Formula & Symmetry & Case & Method & Remark & Result & experiment \\
\hline
LiLa2FeO6 & R-3 & neutral O vacancy & r2SCAN+rVV10 & - & net magnetic moment of the vacancy supercell relative to the pristine supercell 1.52 Bohr magnetons & - \\
Ba$_{5}$Ni$_{2}$Bi & I4/mcm & - & r2SCAN & - & formation enthalpy -0.28 eV atom⁻¹ & - \\
Cu$_{2}$CoGe & Pmmn & (010) face, slab: large & RPBE & - & ΔE_H (RPBE) -0.47 eV; ΔE_S (RPBE) -1.06 eV; difference in energy of adsorption (H minus S) at the GGA-RPBE level 0.60 eV & - \\
aluminum oxyhydroxide & Pnma & - & HSE06 & - & computed smallest valence-to-conduction band separation at the same k-point 7.36 eV & - \\
ordered Cd$_{0.5}$Zn$_{0.5}$GeP$_{2}$ & I$\bar{4}$ & - & HSE06 & - & computed bandgap energy 1.85 eV & - \\
In16GeTe7S16 & Cmm2 & - & HSEsol & - & V/N 30.8 Å3/atom & - \\
Y$_{4}$Pa$_{3}$As$_{7}$ & I4/mmm & - & r2SCAN & the magnetic order is undecided & largest atomic magnetic moment 0.47 Bohr magnetons; magnetic polarization J 0.05 T; absolute value of the spin polarization at E$_{F}$ 3 %; energy change from FM to the most stable non-FM ordering 1 meV per magnetic atom & - \\
ZrZnGe & Pnma & (210) face & r2SCAN & - & surface formation energy 1.29 J m-2 & - \\
SnNbS2 & R-3m & - & r2SCAN+rVV10 & - & crystal density 5.38 g/cm³; formation energy ΔE$_{cp}$ relative to the most competing phases 108 meV/atom; cohesive energy of the solid 5.01 eV atom⁻¹; electronic density of states at the Fermi level N(E$_{F}$) 0.58 per eV per atom & SnNbS2 (P63/mmc): density 5.51 g/cm³ (X-ray density, X-ray powder diffraction) \\
aluminum fluoride & Pmmn & - & Slack's formula on r2SCAN's elastic constants & - & κ$_{lat}$ at 300 K from Slack's equation 7.6 W m-1 K-1 & AlF3 (phase not stated): thermal conductivity 0.31 W/(m K) (cross-plane, 0.194-0.544 um film on sapphire) \\
barium titanate & C222$_{1}$ & (100) face & r2SCAN & - & surface formation energy 0.89 J m-2 & - \\
Ca2AlNbO6 & P21/c & neutral O vacancy & HSE06 & - & net magnetic moment of the vacancy supercell relative to the pristine supercell 0.00 Bohr magnetons & - \\